Simulation summary

| Crystal | Symmetry | Case | Theory | Average volume per atom [Å3/atom] |
|---|---|---|---|---|
| O9Pb3TiZr2 | Amm2, orthorhombic | -0.5% biaxial strain in the (001) plane | GGA-PBE | 14.2 |
| BGaN2 | P3m1, trigonal | - | GGA-PBEsol | 8.6 |